{"compound": "densified amorphous SiO2", "system": "one Xe atom, at one cell's bottleneck, in a ring of 8 Si and 8 O atoms, centred 1.69 Å from the nearest atom of the undisturbed glass, closest contact Xe to O 2.70 Å", "method": "r²SCAN+rVV10", "remark": "the glass is a bond-switching model", "diffusion jump length λ [Å]": 6.5, "maximum net displacement of a glass atom in the jump over the barrier [Å]": 1.0, "energy barrier for that single jump from its higher-energy side at coarser settings [eV]": 1.52, "migration energy Em for that individual jump from its deeper side, computed with coarser settings [eV]": 3.96}